* GaN, Ga vacancy neighboring Be replacing Ga, charge -1, spin 3/2, about C1 symmetry, nucleus: Ga with 4 N at 1.93 to 1.95 Å, 3.93 Å from the atom with the most spin: hybrid DFT (HSE06) (remark: the sign means little, as η is near 1) e²qQ/h for ⁶⁹Ga -9.32 MHz, EFG asymmetry (V_xx − V_yy)/V_zz 0.98
* β-Ga2O3 (C2/m), Li replacing Ga neighboring F replacing O, charge 0, spin 1/2, on the Ga site with 4 O at a mean 1.84 Å and the O site with 3 Ga at a mean 1.91 Å, about C1 symmetry, nucleus: Ga with 6 O at 1.92 to 2.08 Å, 2.02 Å from the atom with the most spin: hybrid DFT (HSE06) e²qQ/h for ⁶⁹Ga -10.1 MHz, EFG asymmetry (V_xx − V_yy)/V_zz 0.87, N↑ − N↓ in the atom's Voronoi cell -0.006 electrons, integrated s spin density inside the atomic PAW sphere -0.003 electrons, atomic p spin population ρ_p (PAW sphere) -0.006 electrons